Simulation summary

monoclinic BaHgI2O2Pb [Cm]; vdW-DF-C09; hole conductivity effective mass (directional harmonic mean): 1.000 m₀
vacancy-ordered double perovskite Rb2SeBr6 [Fm-3m], at 4 GPa; PBEsol+D3 (remark: doubtful); hole conductivity effective mass (directional harmonic mean): 0.832 m₀
tetragonal BaFLiSe [P4/nmm]; DFT (r2SCAN); hole conductivity effective mass (directional harmonic mean): 0.941 m₀
trigonal C6N6Na2Pt [P-31m], (0001) biaxial strain, ε = +0.5%; SCAN (remark: doubtful); hole conductivity effective mass (directional harmonic mean): 3.916 m₀